Calculated properties

With ωB97M-V/SMD//B3LYP-D4, we obtain for the transition state in the aqueous cleavage of the Ge-Si bond of Ge(SiH3)2(OH)-SiH3 (a cluster model of SiGe) by HF (3 further explicit waters, etchant at 1 mol/L, direct path with no adduct; at this point: Ge-F forms, Ge-Si breaks and 2 H transfers) a Ge(central)–Si(leaving) Wiberg index of 0.12, an IAO atomic charge at the Ge centre of 0.82 e, a q$_{IAO}$(leaving Si) of -0.20 e and a WBI of the forming Ge–F bond of 0.53. With ωB97M-V/SMD//B3LYP-D4, we obtain for the second intermediate in the aqueous cleavage of the Ge-Si bond of Ge(SiH3)(OH)2-SiH3 (a cluster model of SiGe) by HF2⁻ with NH4⁺ (3 further explicit waters, etchant at 1 mol/L, its parts already together, associative path; at this point: with the bond broken and a new group on the center) a Ge(central)–Si(leaving) Wiberg index of 0.03, an IAO atomic charge at the Ge centre of 1.34 e, a q$_{IAO}$(leaving Si) of -0.27 e and a Ge–F Wiberg index for the newly created bond of 0.58. With ωB97M-V/SMD//B3LYP-D4, we obtain for the first intermediate in the aqueous cleavage of the Ge-Si bond of Ge(OH)2F-SiH3 (a cluster model of SiGe) by water (3 further explicit waters, in pure water, associative path; at this point: adduct) a Ge(central)–Si(leaving) Wiberg index of 0.91, an IAO atomic charge at the Ge centre of 1.34 e and a q$_{IAO}$(leaving Si) of 0.40 e. With ωB97M-V/SMD//B3LYP-D4, we obtain for the intermediate in the aqueous oxidation of the Ge-Si bond of GeH-Si at a corner of a ten-atom cage cut from silicon and capped with H, as on a (111) face, with Si elsewhere (a cluster model of SiGe) by peracetic acid (3 further explicit waters, etchant at 1 mol/L, multistep oxidation; at this point: with the bond whole) a Ge(central)–Si(leaving) Wiberg index of 0.92, an IAO atomic charge at the Ge centre of -0.13 e and a q$_{IAO}$(leaving Si) of 0.51 e. With ωB97M-V/SMD//B3LYP-D4, we obtain for the transition state in the aqueous oxidation of the Ge-Si bond of Ge(SiH3)(OH)2-SiH3 (a cluster model of SiGe) by H2O2 (no further explicit waters, etchant at 1 mol/L, one-step oxidation; at this point: Ge-O forms, Si-O forms, Ge-Si breaks, O-O breaks and H transfer) (remark: probably too high, as this functional overestimates saddles with a long O-O bond) a Ge(central)–Si(leaving) Wiberg index of 0.63, an IAO atomic charge at the Ge centre of 0.88 e, a q$_{IAO}$(leaving Si) of 0.60 e and a WBI of the forming Ge–O bond of 0.16. With ωB97M-V/SMD//B3LYP-D4, we obtain for Ge(OSiH$_{3}$)(SiH$_{3}$)$_{2}$-SiH$_{3}$ (solvent: water) (before any attack on the bond shown by the dash) a Ge(central)–Si(leaving) Wiberg index of 0.96, an IAO atomic charge at the Ge centre of 0.31 e, a q$_{IAO}$(leaving Si) of 0.43 e, a HOMO energy of -9.372 eV and a LUMO eigenvalue (state may have diffuse character) of 0.672 eV. With ωB97M-V/SMD//B3LYP-D4, we obtain for the intermediate minimum on the reaction profile for Ge–Si scission by OH⁻ in the water-solvated SiGe model cluster GeF$_{3}$-SiH$_{3}$ (3 further explicit waters, etchant at 1 mol/L, associative path; at this point: adduct) a Ge(central)–Si(leaving) Wiberg index of 0.91, an IAO atomic charge at the Ge centre of 1.42 e, a q$_{IAO}$(leaving Si) of 0.43 e and a Ge–O Wiberg index for the newly created bond of 0.72. With ωB97M-V/SMD//B3LYP-D4, we obtain for the first TS on the Ge–Si cleavage pathway for water attack on the SiGe model cluster GeHF$_{2}$-SiH$_{3}$ in aqueous solution (3 further explicit waters, in pure water, associative path; at this point: Ge-O forms and H transfer) a Ge(central)–Si(leaving) Wiberg index of 0.94, an IAO atomic charge at the Ge centre of 1.11 e, a q$_{IAO}$(leaving Si) of 0.42 e and a WBI of the forming Ge–O bond of 0.35. Calculations on the first intermediate in the aqueous cleavage of the Ge-Si bond of Ge(SiH3)F2-SiH3 (a cluster model of SiGe) by F⁻ (3 further explicit waters, etchant at 1 mol/L, associative path; at this point: adduct) with ωB97M-V/SMD//B3LYP-D4 yield a Ge(central)–Si(leaving) Wiberg index of 0.94, an IAO atomic charge at the Ge centre of 0.96 e and a q$_{IAO}$(leaving Si) of 0.42 e. With ωB97M-V/SMD//B3LYP-D4, we obtain for the third saddle point along the reaction coordinate for Ge–Si cleavage by HF$_{2}$⁻ in water (SiGe modeled as a Ge(SiH$_{3}$)F$_{2}$-SiH$_{3}$ cluster) (3 further explicit waters, etchant at 1 mol/L, associative path; at this point: Ge-F forms and H transfer) a Ge(central)–Si(leaving) Wiberg index of 0.86, an IAO atomic charge at the Ge centre of 1.11 e, a q$_{IAO}$(leaving Si) of 0.29 e and a WBI of the forming Ge–F bond of 0.46. Calculations on the second intermediate in the aqueous cleavage of the Ge-Si bond of Ge(SiH3)2(OH)-SiH3 (a cluster model of SiGe) by F⁻ (3 further explicit waters, etchant at 1 mol/L, associative path; at this point: with the bond broken and a new group on the center) with ωB97M-V/SMD//B3LYP-D4 yield a Ge(central)–Si(leaving) Wiberg index of 0.13, an IAO atomic charge at the Ge centre of 0.85 e, a q$_{IAO}$(leaving Si) of -0.27 e and a Ge–F Wiberg index for the newly created bond of 0.52. With ωB97M-V/SMD//B3LYP-D4, we obtain for the SiGe cluster model Ge(GeH$_{3}$)(SiH$_{3}$)(OH)-SiH$_{3}$ in the intermediate state of its Ge–Si bond-breaking reaction with F⁻ in water (3 further explicit waters, etchant at 1 mol/L, direct path with no adduct; at this point: with the bond broken and a new group on the center) a Ge(central)–Si(leaving) Wiberg index of 0.08, an IAO atomic charge at the Ge centre of 0.90 e, a q$_{IAO}$(leaving Si) of -0.29 e and a Ge–F Wiberg index for the newly created bond of 0.54. Calculations on the aqueous Ge–Si cleavage intermediate of GeH(SiH$_{3}$)(OH)-SiH$_{3}$ (cluster model for SiGe) with HF as the attacking reagent (3 further explicit waters, etchant at 1 mol/L, associative path; at this point: adduct) with ωB97M-V/SMD//B3LYP-D4 yield a Ge(central)–Si(leaving) Wiberg index of 0.97, an IAO atomic charge at the Ge centre of 0.50 e, a q$_{IAO}$(leaving Si) of 0.43 e and a Ge–F Wiberg index for the newly created bond of 0.47. Calculations on aqueous GeH2-Si on an edge of a ten-atom cage cut from silicon and capped with H, as on a (100) face, with Si elsewhere (before any attack on the bond shown by the dash) with ωB97M-V/SMD//B3LYP-D4 yield a Ge(central)–Si(leaving) Wiberg index of 0.99, an IAO atomic charge at the Ge centre of 0.10 e, a q$_{IAO}$(leaving Si) of 0.07 e, a HOMO energy of -9.347 eV and a LUMO eigenvalue (state may have diffuse character) of 0.428 eV. Calculations on the second transition state in the aqueous oxidation of the Ge-Si bond of Ge(SiH3)(OH)2-SiH3 (a cluster model of SiGe) by ClO⁻ (3 further explicit waters, etchant at 1 mol/L, multistep oxidation; at this point: Ge-O forms, Ge-Si breaks and O-Cl breaks) with ωB97M-V/SMD//B3LYP-D4 yield a Ge(central)–Si(leaving) Wiberg index of 0.72, an IAO atomic charge at the Ge centre of 0.80 e, a q$_{IAO}$(leaving Si) of 0.62 e and a WBI of the forming Ge–O bond of 0.12. Calculations on the second saddle point along the reaction path for Ge–Si bond rupture by HF in water-solvated GeH(SiH$_{3}$)F-SiH$_{3}$ (cluster model for SiGe) (3 further explicit waters, etchant at 1 mol/L, associative path; at this point: Ge-Si breaks and H transfer) with ωB97M-V/SMD//B3LYP-D4 yield a Ge(central)–Si(leaving) Wiberg index of 0.09, an IAO atomic charge at the Ge centre of 1.09 e and a q$_{IAO}$(leaving Si) of -0.12 e. Calculations on the aqueous Ge–Si cleavage intermediate of Ge(SiH$_{3}$)$_{2}$F-SiH$_{3}$ (cluster model for SiGe) with HF as the attacking reagent (3 further explicit waters, etchant at 1 mol/L, associative path; at this point: adduct) with ωB97M-V/SMD//B3LYP-D4 yield a Ge(central)–Si(leaving) Wiberg index of 0.97, an IAO atomic charge at the Ge centre of 0.39 e and a q$_{IAO}$(leaving Si) of 0.44 e. With ωB97M-V/SMD//B3LYP-D4, we obtain for the third transition state in the aqueous oxidation of the Ge-Si bond of Ge(OSiH3)(SiH3)2-SiH3 (a cluster model of SiGe under its native oxide) by H2O2 (3 further explicit waters, etchant at 1 mol/L, multistep oxidation; at this point: Ge-O forms, O-O breaks and 2 H transfers) a Ge(central)–Si(leaving) Wiberg index of 0.22, an IAO atomic charge at the Ge centre of 0.02 e, a q$_{IAO}$(leaving Si) of 0.91 e and a WBI of the forming Ge–O bond of 0.06. With ωB97M-V/SMD//B3LYP-D4, we obtain for the second transition state in the aqueous cleavage of the Ge-Si bond of Ge(SiH3)(OH)2-SiH3 (a cluster model of SiGe) by F⁻ (no further explicit waters, etchant at 1 mol/L, associative path; at this point: Ge-Si breaks) a Ge(central)–Si(leaving) Wiberg index of 0.07, an IAO atomic charge at the Ge centre of 1.36 e and a q$_{IAO}$(leaving Si) of -0.30 e. With ωB97M-V/SMD//B3LYP-D4, we obtain for the second transition state in the aqueous oxidation of the Ge-Si bond of GeH2(SiH3)-SiH3 (a cluster model of SiGe) by HO2⁻ (1 further explicit water, etchant at 1 mol/L, multistep oxidation; at this point: Ge-O forms, Ge-Si breaks and O-O breaks) a Ge(central)–Si(leaving) Wiberg index of 0.56, an IAO atomic charge at the Ge centre of -0.08 e, a q$_{IAO}$(leaving Si) of 0.77 e and a WBI of the forming Ge–O bond of 0.15. With ωB97M-V/SMD//B3LYP-D4, we obtain for the third saddle point along the reaction coordinate for Ge–Si cleavage by HF$_{2}$⁻ in water (SiGe modeled as a GeHF$_{2}$-SiH$_{3}$ cluster) (3 further explicit waters, etchant at 1 mol/L, associative path; at this point: Ge-Si breaks and H transfer) a Ge(central)–Si(leaving) Wiberg index of 0.19, an IAO atomic charge at the Ge centre of 1.56 e and a q$_{IAO}$(leaving Si) of -0.19 e. Calculations on the first intermediate in the aqueous cleavage of the Ge-Si bond of GeH3-SiH3 (a cluster model of SiGe) by F⁻ (3 further explicit waters, etchant at 1 mol/L, direct path with no adduct; at this point: with the bond broken and a new group on the center) with ωB97M-V/SMD//B3LYP-D4 yield a Ge(central)–Si(leaving) Wiberg index of 0.06, an IAO atomic charge at the Ge centre of 0.83 e, a q$_{IAO}$(leaving Si) of -0.24 e and a Ge–F Wiberg index for the newly created bond of 0.52. With ωB97M-V/SMD//B3LYP-D4, we obtain for the second transition state in the aqueous cleavage of the Ge-Si bond of Ge(OH)3-SiH3 (a cluster model of SiGe) by OH⁻ (3 further explicit waters, etchant at 1 mol/L, associative path; at this point: Ge-Si breaks) a Ge(central)–Si(leaving) Wiberg index of 0.11, an IAO atomic charge at the Ge centre of 1.73 e and a q$_{IAO}$(leaving Si) of -0.30 e. With ωB97M-V/SMD//B3LYP-D4, we obtain for the second transition state in the aqueous oxidation of the Ge-Si bond of Ge(SiH3)(OH)2-SiH3 (a cluster model of SiGe) by H2O2 (4 further explicit waters, etchant at 1 mol/L, multistep oxidation; at this point: Ge-O forms, Ge-Si breaks, O-O breaks and 3 H transfers) a Ge(central)–Si(leaving) Wiberg index of 0.37, an IAO atomic charge at the Ge centre of 0.65 e, a q$_{IAO}$(leaving Si) of 0.84 e and a WBI of the forming Ge–O bond of 0.19. With ωB97M-V/SMD//B3LYP-D4, we obtain for the first intermediate in the aqueous oxidation of the Ge-Si bond of Ge(OH)3-SiH3 (a cluster model of SiGe) by HO2⁻ (3 further explicit waters, etchant at 1 mol/L, multistep oxidation; at this point: with the bond whole) a Ge(central)–Si(leaving) Wiberg index of 0.82, an IAO atomic charge at the Ge centre of 1.22 e and a q$_{IAO}$(leaving Si) of 0.59 e. With ωB97M-V/SMD//B3LYP-D4, we obtain for the transition state in the aqueous cleavage of the Ge-Si bond of Ge(SiH3)3-SiH3 (a cluster model of SiGe) by HF (3 further explicit waters, etchant at 1 mol/L, direct path with no adduct; at this point: Ge-F forms, Ge-Si breaks and 4 H transfers) a Ge(central)–Si(leaving) Wiberg index of 0.13, an IAO atomic charge at the Ge centre of 0.28 e, a q$_{IAO}$(leaving Si) of -0.16 e and a WBI of the forming Ge–F bond of 0.48. Calculations on the second saddle point along the reaction path for Ge–Si bond rupture by HF in water-solvated Ge(OH)$_{3}$-SiH$_{3}$ (cluster model for SiGe) (3 further explicit waters, etchant at 1 mol/L, associative path; at this point: Ge-Si breaks) with ωB97M-V/SMD//B3LYP-D4 yield a Ge(central)–Si(leaving) Wiberg index of 0.08, an IAO atomic charge at the Ge centre of 1.83 e and a q$_{IAO}$(leaving Si) of -0.24 e. With ωB97M-V/SMD//B3LYP-D4, we obtain for the first transition structure for scission of the Ge-Si bond of Ge(SiH$_{3}$)(OH)$_{2}$-SiH$_{3}$, a molecular model of SiGe, by the F⁻ ion in water (3 further explicit waters, etchant at 1 mol/L, associative path; at this point: Ge-F forms) a Ge(central)–Si(leaving) Wiberg index of 0.94, an IAO atomic charge at the Ge centre of 0.87 e, a q$_{IAO}$(leaving Si) of 0.40 e and a WBI of the forming Ge–F bond of 0.07. Calculations on the transition state in the aqueous cleavage of the Ge-Si bond of GeH2(SiH3)-SiH3 (a cluster model of SiGe) by water (helped by HF) (3 further explicit waters, etchant at 1 mol/L, direct path with no adduct; at this point: Si-F forms, Ge-O forms, Ge-Si breaks and H transfer) with ωB97M-V/SMD//B3LYP-D4 yield a Ge(central)–Si(leaving) Wiberg index of 0.17, an IAO atomic charge at the Ge centre of 0.54 e, a q$_{IAO}$(leaving Si) of 0.02 e and a WBI of the forming Ge–O bond of 0.49.